(11-20) rhombohedral NaYSSe surface in R3m, film 8.0 angstroms in thickness; DFT-HSE06; surface formation energy 0.76 J/m²
Cd3HgSe4 in Pmc21; DFT-HSE06; calculated largest Eg near the Fermi energy 1.079 eV; calculated highest occupied to lowest unoccupied eigenvalue gap 1.079 eV